{"formula": "amorphous Hf59Al41 oxynitride with 46% N", "xc": "r2SCAN+rVV10", "remark": "a learned potential made the glass", "specific heat capacity in the harmonic approximation at 500 K [J g⁻¹ K⁻¹]": 0.385, "specific heat capacity in the harmonic approximation at 600 K [J g⁻¹ K⁻¹]": 0.401}